DFT results

CoP3O9 [Pccn] | r²SCAN+U | ΔE to next VB (same spin): 0.00 eV